Simulation summary

Rh on Mo's site in 2H-MoS2 (P63/mmc) was studied in r2SCAN+rVV10 with HSE06 band edges, where its emission width at 300 K (hole capture at charge -1) equals 0.20 eV.
Within r2SCAN with HSE06 band edges, a magnesium substitutional on indium in ordered In₁.₅Ga₀.₅O₃ (R3̄) (remark: further charges may be stable) is found to have an emission width at 300 K (electron capture at charge 0) of 0.61 eV.
Within r2SCAN with HSE06 band edges, the oxygen vacancy in barium platinum zirconium oxide (Ba₂PtZrO₆) (Fm3̄m) (remark: further charges may be stable) is found to have an emission width at 300 K (electron capture at charge +1) of 0.57 eV.
Within r2SCAN with HSE06 band edges, a lithium substitutional on magnesium in olivine-type Mg₂SiSe₄ (4c site (0.23, 0.25, 0.49)) (remark: further charges may be stable) is found to have an emission width at 300 K (electron capture at charge 0) of 0.40 eV.